DFT results

r²SCAN run on Ruddlesden-Popper Sr2NdMn2O7 finished: average volume per atom = 12 Å³ per atom
r²SCAN+rVV10 run on Ca3ZnO4 (space group P4/mmm, #123) finished: modulus of rigidity = 82 GPa, Young's modulus = 202 GPa
r²SCAN+U run on orthoferrite TbFeO3 (remark: 4f moments left out) finished: net magnetic moment μ = 0.0 μ_B/atom
r²SCAN run on Ba3Ru2O7 (space group I4/mmm, #139) finished: calculated energy gap = 0.0 eV
Boltzmann transport at a constant relaxation time (r²SCAN's bands fitted to HSE06's, with spin-orbit coupling) run on K2Ni3Se4 (space group Fddd, #70), temperature: 600, bands: hse06, doping: 19 finished: Seebeck coefficient at 600 K and an electron concentration of 10¹⁹ cm⁻³ in the constant relaxation time approximation = -511 uV/K, transport effective mass at an electron density of 10¹⁹ cm⁻³ and 600 K = 1.15 m0, electron Fermi-surface complexity factor (carrier density 10¹⁹ cm⁻³, T = 600 K) = 3.5, maximum n-type power factor at 600 K (τ = 10 fs) = 37.0 μW/(cm K²), maximum n-type power factor along the best axis at 600 K (τ = 10 fs) = 40.2 μW/(cm K²), peak σS² along the most favorable axis relative to σS² along the least favorable axis at equal n-type doping (600 K) = 1.2
Boltzmann equation in the hybrid HSE06, with Sc's mass set to 69.7 run on NdScO3 (space group Pnma, #62), temperature: 300, grain: 20, mass of: Sc, mass: 69.7 finished: mean LTC at room temperature and 20 nm grain size from BTE calculations with the HSE06 hybrid functional after changing one element's atomic mass = 2.02 W m⁻¹ K⁻¹
perturbation theory (r²SCAN) run on gurimite (Ba3V2O8) finished: ε_∞ used in AMSET = 3.7
r²SCAN run on V5AlC2 (space group Immm, #71), (103) surface finished: WF = 4.9 eV